Within r2SCAN+rVV10, the reaction O-H* + HfCl4 → O-HfCl3* + HCl at a full inhibitor layer of 1,2-ethanedithiol (bound by ethanedithiol + OH* → C2H5S2* + H2O; 3.3 per nm²), less one molecule per cell, on amorphous HfO2 with 6.7 OH per 100 Å² of surface (1.19 nm² cell) (remark: not checked against measurements; one patch of a glass that a learned potential made) is found to have a reaction energy (from the separated reactants to the separated products) of -0.53 eV.